{"formula": "thortveitite-type Ge2In2O7", "case": "Ca_In, substitution level 1/6", "xc": "GW (G0W0@HSE06)", "theoretical energy gap between occupied and unoccupied states [eV]": 2.676}
{"formula": "AsGa2In4Sb5", "sg": "P3m1", "case": "Sb_In (q = 0) (site 1 of 4), 36-site supercell", "xc": "r2SCAN+rVV10", "theoretical energy gap between occupied and unoccupied states [eV]": 0.000}
{"formula": "Co2SrZn3", "sg": "P6/mmm", "xc": "r2SCAN+rVV10", "theoretical energy gap between occupied and unoccupied states [eV]": 0.000}
{"formula": "Ag4Ge2HgS7", "sg": "Cc", "case": "Bi_S (site 2 of 7), substitution level 1/14", "xc": "LDA", "theoretical energy gap between occupied and unoccupied states [eV]": 0.000}
{"formula": "Al4AsIn2N5", "sg": "P3m1", "case": "Pb_In (site 2 of 2), substitution level 1/8", "xc": "PBEsol", "theoretical energy gap between occupied and unoccupied states [eV]": 0.000}
{"formula": "AgCdCuGeSe4", "sg": "I-4", "case": "Au_Ag, substitution level 1/4", "xc": "r2SCAN+rVV10", "theoretical energy gap between occupied and unoccupied states [eV]": 0.025}
{"formula": "CuHg2AlTe4", "sg": "Pmn21", "case": "As substituting for Te (site 1 of 3), 6.25% As", "xc": "HSE06", "remark": "doubtful: the run may have ended in a false, metastable or unconverged electronic or spin state", "theoretical energy gap between occupied and unoccupied states [eV]": 0.000}
{"formula": "Hf3ZrS7Se", "sg": "P3m1", "case": "Sn substituting for Hf (site 2 of 3), 1 in 12", "xc": "rVV10", "theoretical energy gap between occupied and unoccupied states [eV]": 0.000}